## shorted BaTiO3-based FeCAP (P4mm phase, (001) orientation) with Pt(001) electrodes, abrupt interfaces, fcc Pt metal strained to match a single-domain, TiO2-terminated film of 17 cation planes, biaxial film strain -3%
r2SCAN+rVV10 results
remark: not checked against measurements; a band edge is near the Fermi level in r2SCAN+rVV10, so carriers may spill into the film
out-of-plane zero-field polarization of the structure in the film's middle: 48.7 μC/cm²
electric displacement field in the film's middle: 47.9 μC/cm²

## adsorbed H on the (2×1)-reconstructed Si(100) surface with each dimer atom capped by one Cl, coverage of 0.85 nm⁻²
ωB97M-V//r2SCAN+rVV10 results
remark: not checked against measurements; a bond of the surface opens
adsorption energy (negative if bound): -1.25 eV
adsorption energy (against half a free H2 molecule): 1.10 eV

## electron-induced cleavage of a free MnI(CO)3 molecule into neutral MnI(CO)2, the CO⁺ fragment ion and 2 outgoing electrons
ωB97M-V//ωB97X-D3(BJ) results
remark: not checked against measurements; a ground state's spin is unsure
thermochemical threshold energy at 0 K: 14.72 eV

## N dangling bond (backed by two Si and one Al) near the interface of Si3N4 on the polar faces of Al0.25Ga0.75N, 1.2 Å into the amorphous Si3N4 from interface 1, the metal face, (0001), of Al0.25Ga0.75N against Si3N4, total charge 0, reaction: N-H + H′2 → N-H′ + HH′
RPBE results
remark: one path at one site in one model; an end point may not be fully relaxed; not checked against measurements
energy of the initial state relative to the neutral passivated site alone and H2 in the gas: 1.54 eV

## gas-phase dissociative electron attachment e⁻ + c-C4H6F2 → C4H6F (SMILES F[C]1CCC1) + F⁻, parent molecule: 1,1-difluorocyclobutane
r2SCAN-D4//ωB97X-D3(BJ) results
remark: not checked against measurements
thermochemical threshold energy at 0 K: 1.78 eV

## CH2CHCHC* → CHCHCHC* + H* on Ru(0001)
optB88-vdW//rev-vdW-DF2 results
remark: the same calculation in rev-vdW-DF2 missed its lab check
activation barrier from the adsorbed reactant: 0.43 eV

## Hf0.5Zr0.5O2:La (Pca2₁, 6.25% cation-site substitution, 1.56% of O sites vacant for charge balance), (111) epitaxial film, 0% biaxial strain, alloy modeled by one Hf15Zr15La2O63 SQS, polarization reversal of 32 formula units along the lowest path found without constraints
r2SCAN+rVV10 results
remark: not checked against measurements
switching barrier: 40.7 meV per formula unit

## a-InGaZnO4 (low density, 4.75 g/cc), O atom (bonded to 2 In and 1 Ga; 3.35 Å from the defect) at an O vacancy (charge 0; the missing O was bonded to 3 In; nearest metals In at 1.9 Å, In at 2.1 Å, In at 2.4 Å, Ga at 3.3 Å and Ga at 3.6 Å)
HSE06 on r2SCAN geometries results
remark: such values missed their lab check; a learned potential made the glass
quadrupole coupling C_Q of ¹⁷O: 5.29 MHz